## amorphous In-Zn oxide (In:Zn = 5:1), O atom (neighbours In at 2.08 Å (which has 5 O), In at 2.12 Å (5 O), In at 2.15 Å (6 O); 3.88 Å from the defect) at an O vacancy (charge 0; the missing O was bonded to 3 In; nearest metals In at 1.6 Å, In at 1.7 Å, In at 2.0 Å and In at 3.8 Å)
LAK on r2SCAN geometries results
remark: such values missed their lab check; a learned potential made the glass; the sign means little, as η is near 1
electric quadrupole coupling constant C_Q of the O-17 nucleus: -2.40 MHz
asymmetry ηQ of the quadrupole coupling tensor: 0.75

## amorphous In-Ga-Zn oxide (In:Ga:Zn = 1:4:1), O atom (bonded to 1 In, 1 Ga and 1 Zn; 3.79 Å from the defect) at an O vacancy (charge +2; the missing O was bonded to 2 Ga and 1 Zn; nearest metals Ga at 1.9 Å, Zn at 2.1 Å, Ga at 2.6 Å, Ga at 3.4 Å and Ga at 3.4 Å)
HSE06 on r2SCAN geometries results
remark: such values missed their lab check; a learned potential made the glass; includes a lasting rearrangement of the glass; the sign means little, as η is near 1
electric quadrupole coupling constant C_Q of the O-17 nucleus: -5.52 MHz

## a-InGaO (In:Ga = 3:1), O atom (bonded to 3 In and 1 Ga; 3.09 Å from the defect) at interstitial H (charge +1; as a hydroxyl; nearest metals Ga at 2.4 Å, In at 2.6 Å, In at 2.7 Å, In at 2.9 Å and In at 3.1 Å)
HSE06 on r2SCAN geometries results
remark: such values missed their lab check; a learned potential made the glass
electric quadrupole coupling constant C_Q of the O-17 nucleus: 1.40 MHz

## a-GaZnO (Ga:Zn = 2:1), O atom (bonded to 3 Ga; 2.43 Å from the defect) at an O vacancy holding two H (charge 0; as two H on metals; the missing O was bonded to 2 Ga and 1 Zn; nearest metals Ga at 1.7 Å, Zn at 1.8 Å, Ga at 2.1 Å, Ga at 3.0 Å and Ga at 3.3 Å)
r2SCAN results
remark: such values missed their lab check; a learned potential made the glass
electric quadrupole coupling constant C_Q of the O-17 nucleus: -3.03 MHz
asymmetry ηQ of the quadrupole coupling tensor: 0.67

## a-InGaO (In:Ga = 1:5), O atom (bonded to 1 In and 2 Ga at 1.88 to 2.16 Å), non-defective cell, melt-quench realization 3
HSE06 on r2SCAN geometries results
remark: such values missed their lab check; a learned potential made the glass
electric quadrupole coupling constant C_Q of the O-17 nucleus: 6.80 MHz

## a-InZnO (In:Zn = 1:5), O atom (bonded to 2 In and 2 Zn; 3.37 Å from the defect) at an O vacancy holding two H (charge +2; as one H on metal and a hydroxyl; the missing O was bonded to 4 Zn; nearest metals Zn at 1.9 Å, Zn at 2.0 Å, Zn at 2.2 Å, Zn at 2.4 Å and Zn at 2.7 Å)
HSE06 on r2SCAN geometries results
remark: such values missed their lab check; a learned potential made the glass
electric quadrupole coupling constant C_Q of the O-17 nucleus: -2.65 MHz

## amorphous InGaZnO4 cooled from the melt at 3 K/ps, O atom (bonded to 1 In, 1 Ga and 2 Zn; 3.27 Å from the defect) at an O vacancy (charge +2; the missing O was bonded to 1 Ga and 2 Zn; nearest metals Zn at 2.1 Å, Ga at 2.1 Å, Zn at 2.9 Å, In at 2.9 Å and Ga at 3.1 Å)
LAK on r2SCAN geometries results
remark: such values missed their lab check; a learned potential made the glass; includes a lasting rearrangement of the glass
electric quadrupole coupling constant C_Q of the O-17 nucleus: 3.08 MHz

## a-GaZnO (Ga:Zn = 1:1), O atom (bonded to 1 Ga and 2 Zn; 3.11 Å from the defect) at an O vacancy with one H 4.0 Å away (charge -1; as H on metal; the missing O was bonded to 2 Ga and 2 Zn; the metals nearest to the vacant site are Ga at 1.3 Å, Zn at 1.8 Å, Zn at 2.1 Å, Zn at 3.2 Å and Zn at 3.4 Å)
LAK on r2SCAN geometries results
remark: such values missed their lab check; a learned potential made the glass; metals trap two of the electrons
electric quadrupole coupling constant C_Q of the O-17 nucleus: 4.41 MHz